SCAN run on InGaAl2Se6 (R3) (remark: doubtful: it includes the strain energy of another functional's geometry) finished: alloy formation enthalpy from the R32 parent compounds GaAlSe3 and InAlSe3 = 2.875 meV per atom